DFT results

At the GGA-PBEsol level, RbMgAgTe2 (I-4m2) shows an E_form of -0.8 eV/atom.
At the r²SCAN level, tetragonal FeRhSi2 (#123) shows an E_form of -0.4 eV/atom.
According to PET-OMat-S (machine-learned potential), rhombohedral HgSnAsSb (#160) has an E_form of 0.0 eV/atom.
At the HSE level, tetragonal Rh2PdSi2 (#127) shows an E_form of -0.9 eV/atom.
At the HSE level, rhombohedral Al5N2As3 (#160) shows an E_form of -0.5 eV/atom.
According to GGA-PBEsol, PbZn3TeS3 (Pm) has an E_form of -0.5 eV/atom.
According to GAM, tetragonal Sr2Ge3Al5 (#115) (remark: doubtful: it relaxed to a cell whose proportions differ from the given one's by over 8%) has an E_form of 0.2 eV/atom.
At the PET-MAD-S 1.6 (machine-learned potential) level, orthorhombic YAgSSe (#35) shows an E_form of -1.5 eV/atom.
According to rVV10, monoclinic Hf2H4SeS3 (#8) has an E_form of -0.9 eV/atom.
At the HSE level, rhombohedral GeSiC3 (#166) (remark: doubtful: it includes the strain energy of another functional's geometry) shows an E_form of 0.5 eV/atom.
At the HSE level, cubic Rh2CuPb (#225) shows an E_form of -0.2 eV/atom.
According to GGA-PBEsol, trigonal Ta2Mo4C3N3 (#156) has an E_form of -0.5 eV/atom.
According to r²SCAN, monoclinic SnSi3Ge2N8 (#6) (remark: doubtful: two programs disagree under PBEsol) has an E_form of -0.6 eV/atom.
At the TM level, W4Mo2C3Si3 (P3m1) shows an E_form of -0.2 eV/atom.
According to DFT-LDA, orthorhombic LaIrNi (#74) has an E_form of -0.6 eV/atom.
At the GGA-PBEsol level, rhombohedral LuZrN2 (#166) shows an E_form of -2.0 eV/atom.
At the SCAN level, monoclinic MgTaVO2F8 (#8) (remark: doubtful: it includes the strain energy of another functional's geometry) shows an E_form of -3.3 eV/atom.
According to r2SCAN+SOC, tetragonal Zr2MoAu (#123) has an E_form of -0.4 eV/atom.
At the r²SCAN level, K2NiF4-type Ca2SiO4 shows an E_form of -3.2 eV/atom. In the lab, Ca2SiO4 (phase not stated) shows a formation enthalpy of -538 kcal/mol (298 K).
According to r2SCAN+rVV10, TaTiSn2C4 (P3m1) has an E_form of 0.3 eV/atom.
According to r²SCAN, LaSc2Si3 (P4/mmm) has an E_form of -0.5 eV/atom.
According to DFT-LDA, Ta2WMoC4 (Pmm2) (remark: doubtful: it includes the strain energy of another functional's geometry) has an E_form of -0.3 eV/atom.
According to HSE, Sc6SnSi2Te3 (C2/m) has an E_form of -1.1 eV/atom.
According to r²SCAN, Ra3SrTe4 (Cmmm) has an E_form of -2.0 eV/atom.